First-principles data

| formula | method | remark | result |
|---|---|---|---|
| gas-phase reaction WOCl4(SMe2) → WOCl4 + Me2S | CCSD(T)//PBE0-D3(BJ) | - | enthalpy of bond dissociation at 298 K 73.1 kJ mol⁻¹ |
| gas-phase reaction Zr(NMe2)3(OtBu) → Zr(NMe2)3 + OtBu | ωB97M-V//PBE0-D3(BJ) | not checked against measurements | enthalpy of bond dissociation at 298 K 496.0 kJ mol⁻¹; ΔG_rxn at 298 K and 1 bar 444 kJ mol⁻¹; ΔG_rxn at 500 K and 1 bar 404 kJ mol⁻¹; ΔG_rxn at 700 K and 1 bar 364 kJ mol⁻¹ |
| gas-phase reaction WOCl4(OMe2) → WOCl4 + Me2O | CCSD(T)//PBE0-D3(BJ) | - | enthalpy of bond dissociation at 298 K 73.0 kJ mol⁻¹ |
| gas-phase reaction MoCpEt(CO)3 → MoCpEt(CO)2 + CO | CCSD(T)//PBE0-D3(BJ) | - | enthalpy of bond dissociation at 298 K 91.9 kJ mol⁻¹ |